We ran r²SCAN+rVV10 on Bi(0001)/BeO(101̄0) (remark: this method failed a lab check: work of separation) and found that its work of separation is 0.32 J/m².